DFT results

According to HSE06, the Y-Mg-Zn-Ga compound Y6Mg3ZnGa2 (Cm) has a ΔE_f of -0.38 eV/atom.
At the r2SCAN+rVV10 level, Na2AgBi3ZrS8 (C2/m) (remark: doubtful: it includes the strain energy of another functional's geometry) shows a ΔE_f of -0.97 eV/atom.